Simulation summary

1. HfAuIn (I4/mmm): PET-OMat-S (machine-learned potential) bulk modulus 77 GPa
2. Cd4ZnHg3Se4Te4 (Cm): Stillinger-Weber (force field) bulk modulus 48 GPa
3. CdSiPAs (Cc): GGA-PBEsol bulk modulus 75 GPa
4. Ti4RhPd (P4/mmm): GGA-PBEsol bulk modulus 165 GPa